First-principles data

| Compound | Symmetry | Functional | Remark | Result |
|---|---|---|---|---|
| Mg3Rh4Ge | R-3m | r²SCAN | metallic, and in good metals electrons carry most of the heat | ratio of bulk modulus to shear modulus 1.83; speed of longitudinal sound waves 5.70 km/s; transverse elastic wave velocity v_t 3.21 km/s; average elastic wave velocity v_m 3.57 km/s; Debye temperature 438 K; minimum lattice contribution to the thermal conductivity 1.1 W/m·K |
| KAgSe | P63/mmc | r2SCAN+rVV10 shifted to the HSE06 gap | - | refractive index at 589 nm (E ⊥ c) 2.77; c-axis refractive index at 589 nm 2.15 |
| Sr2Ir4AlSi3 | P-4m2 | r²SCAN | - | elastic stiffness constant C11 233 GPa; elastic stiffness constant C12 109 GPa; elastic stiffness constant C13 110 GPa; elastic stiffness constant C33 193 GPa; elastic stiffness constant C44 67.8 GPa; elastic stiffness constant C66 81.6 GPa |
| C27H27NO4 | P1 | r2SCAN+rVV10 shifted to the HSE06 gap | - | optical absorption edge at 1 μm⁻¹ (direct transitions only) 4.93 eV; calculated onset energy in excess of the band gap E_g 0.05 eV; optical absorption edge at 10 μm⁻¹ (direct transitions only) 4.98 eV; α at 589 nm (direct transitions only) 0.00 per μm; limiting efficiency of a 0.5-micrometre-thick solar cell based on the direct absorption spectrum 0.0 % |
| Sc2Fe | I4/mmm | r²SCAN | - | mean atomic volume 19 A^3/atom |
| NaAcSe2 | I41/amd | r2SCAN+rVV10 | - | E_f -2.0 eV/atom |
| Ca6RhGa2 | P-62m | r²SCAN | - | Ca 3d partial density of states at the Fermi level per eV per Ca atom 0.27; Rh 4d partial density of states at the Fermi level per eV per Rh atom 0.047; Ga 4s partial density of states at the Fermi level per eV per Ga atom 0.021; Ga 4p partial density of states at the Fermi level per eV per Ga atom 0.69 |
| Sr2NiGa3 | Pmm2 | r²SCAN | - | mean atomic volume 24 A^3/atom |
| MoRu | Cmmm | r²SCAN | - | color coordinate L* 84; a* 1; yellowness (b*) -1; CIELAB chroma C* 1 |
| Ni3CoF8 | C222 | HSE06 | - | largest absolute integrated magnetization in any Co atomic sphere 2.65 Bohr magnetons; largest absolute integrated magnetization in any Ni atomic sphere 1.76 Bohr magnetons |
| VCr5Mn6 | Cmmm | r²SCAN | - | mean atoms-in-molecules (AIM) basin volume for V 12.2 Å^3; mean atoms-in-molecules (AIM) basin volume for Cr 13.7 Å^3; mean atoms-in-molecules (AIM) basin volume for Mn 14.6 Å^3 |
| YScAl4 | F-43m | r²SCAN | - | mean atoms-in-molecules (AIM) basin volume for Y 16.7 Å^3; mean atoms-in-molecules (AIM) basin volume for Sc 13.3 Å^3; mean atoms-in-molecules (AIM) basin volume for Al 21.1 Å^3 |
| Pd5AuBi4 | I4 | r²SCAN | - | interband part of Im ε(ω) at a photon energy of 3 eV 12; interband part of Im ε(ω) at a photon energy of 5 eV 5.2 |
| SmDyBr3 | C2/m | r2SCAN+rVV10 | - | ΔE(VB1–VB2) 0.14 eV |
| RhPtIn4 | P4/mmm | r²SCAN | - | reflection dip wavelength λ_dip 440 nm; R_min at the reflectivity dip 40 % |
| K2Nd2PaSe6 | C2/m | r2SCAN+rVV10 | - | n(Se 4p) per atom summed over filled states 4.7; occupied Se 4p band center relative to the valence band maximum -2.98 eV |